DFT results

When Mg4Cd4Zn7GeSe16 (C2) is calculated with r2SCAN meta-GGA, the density is 4.76 g/cm³, the energy above competing phases is 49 meV/atom and the cohesive energy is 2.95 eV/atom.

We ran r2SCAN meta-GGA on cubic Rb₁₇Na₆InAl₈F₄₈ (Fm-3m, No. 225) and found that its density is 3.90 g/cm³ and its cohesive energy is 4.55 eV/atom.

When rhombohedral Mg₁₉Al₆O₂₈ (R-3m, No. 166) (spin-paired calculation) is calculated with r2SCAN meta-GGA, the density is 3.60 g/cm³ and the cohesive energy is 5.56 eV/atom.

When monoclinic Ac₂C₂N (C2/m, No. 12) is calculated with r2SCAN+rVV10, the density is 8.23 g/cm³, the energy above competing phases is 64 meV/atom, the cohesive energy is 6.21 eV/atom and the states at Fermi level is 0.22 per eV per atom.

When BiCu2O4 (I41/a) is calculated with DFT (PBEsol), the density is 8.26 g/cm³, the energy above competing phases is -41 meV/atom and the states at Fermi level is 0.55 per eV per atom.

We ran r2SCAN meta-GGA on Zn6SiCl16 (I-43m) and found that its density is 2.69 g/cm³, its energy above competing phases is -1 meV/atom and its cohesive energy is 2.89 eV/atom.

We ran r2SCAN+rVV10 on rhombohedral Ta₄Se₂S₅ (R3, No. 146) and found that its density is 8.39 g/cm³, its energy above competing phases is -1 meV/atom, its cohesive energy is 6.10 eV/atom and its states at Fermi level is 0.31 per eV per atom.

We ran r2SCAN+rVV10 on Li2GeSe3 (Cc) and found that its density is 3.86 g/cm³, its energy above competing phases is -1 meV/atom and its cohesive energy is 3.46 eV/atom.

When Hf3BN (Pnma) is calculated with r2SCAN meta-GGA, the density is 12.95 g/cm³, the cohesive energy is 7.21 eV/atom and the states at Fermi level is 0.455 per eV per atom.

When BiHf23O48 (Cm) is calculated with r2SCAN meta-GGA, the density is 10.45 g/cm³, the energy above competing phases is 55 meV/atom and the cohesive energy is 7.59 eV/atom.

When LuPtP (P-6m2) is calculated with r2SCAN meta-GGA, the density is 12.22 g/cm³, the energy above competing phases is -23 meV/atom, the cohesive energy is 5.88 eV/atom and the states at Fermi level is 0.32 per eV per atom.

When monoclinic CuVMoO₅(TeO₃) (P2₁/c, No. 14) is calculated with r2SCAN meta-GGA, the density is 4.10 g/cm³, the energy above competing phases is 55 meV/atom and the cohesive energy is 4.97 eV/atom.

Experimentally, GeS (Pnma) has a density of 4.24 g/cm³ (single crystal, 298 K). When orthorhombic germanium monosulfide is calculated with rev-vdW-DF2, the density is 4.23 g/cm³.

When Y2CoHfO6 (P21/c) is calculated with r2SCAN+U+rVV10, the density is 7.02 g/cm³ and the energy above competing phases is 35 meV/atom.

We ran r2SCAN meta-GGA on hexagonal Nb₁₆InPbSi₆C₈ (P-6, No. 174) and found that its density is 7.42 g/cm³, its energy above competing phases is 109 meV/atom, its cohesive energy is 6.70 eV/atom and its states at Fermi level is 0.38 per eV per atom.

When rhombohedral RbBa₆SrBi₃Te₃ (R3, No. 146) is calculated with r2SCAN+rVV10, the density is 5.77 g/cm³, the energy above competing phases is 30 meV/atom and the cohesive energy is 3.74 eV/atom.

When tetragonal Sr₂ThIr₈PbGe₆Si₂ (P4mm, No. 99) is calculated with r2SCAN meta-GGA, the density is 11.88 g/cm³, the energy above competing phases is 58 meV/atom, the cohesive energy is 5.77 eV/atom and the states at Fermi level is 0.32 per eV per atom.

We ran r2SCAN meta-GGA on rhombohedral MgSc₆N₇ (R-3, No. 148) and found that its density is 4.12 g/cm³, its energy above competing phases is 69 meV/atom, its cohesive energy is 6.15 eV/atom and its states at Fermi level is 0.23 per eV per atom.

We ran r2SCAN meta-GGA on LaPb7 (P4/mmm) and found that its density is 10.71 g/cm³, its energy above competing phases is 47 meV/atom, its cohesive energy is 3.18 eV/atom and its states at Fermi level is 0.59 per eV per atom.

We ran r2SCAN+rVV10 on cubic Bi₂CdS₄ (Fd-3m, No. 227) and found that its density is 5.87 g/cm³, its energy above competing phases is 41 meV/atom and its cohesive energy is 3.16 eV/atom.

Experiment gives Ta3P (P42/n) a density of 14.746 g/cm³ (X-ray). When tetragonal Ta₃P (I-42m, No. 121) is calculated with r2SCAN+rVV10, the density is 14.75 g/cm³, the energy above competing phases is 40 meV/atom, the cohesive energy is 7.79 eV/atom and the states at Fermi level is 0.59 per eV per atom.

We ran r2SCAN meta-GGA on tetragonal Ta₆Os (I4/mmm, No. 139) and found that its density is 17.44 g/cm³, its cohesive energy is 8.16 eV/atom and its states at Fermi level is 0.795 per eV per atom.

We ran r2SCAN meta-GGA on hexagonal NaGeN (P6₃mc, No. 186) and found that its density is 4.27 g/cm³.

When NiPdAl3 (P3m1) is calculated with r2SCAN meta-GGA, the density is 5.55 g/cm³, the energy above competing phases is 21 meV/atom, the cohesive energy is 4.61 eV/atom and the states at Fermi level is 0.23 per eV per atom.